PBE+D3(BJ) predicts that Sb (Pm3̄m, #221) (at a pressure of 6 GPa) has a calculated Eg of 0.00 eV. Measurements on Sb (amorphous) at ambient pressure find a band gap of 0.1 eV.
B3LYP predicts that ordered Cd₀.₅Zn₀.₅O (P3m1, #156) has a calculated Eg of 1.53 eV.